- Sc5Pt9Si7 (No. 174): r2SCAN, from the Fermi surface mean plasma frequency 1.39 eV
- Mg3Zn (No. 194): r2SCAN, from the Fermi surface mean plasma frequency 6.28 eV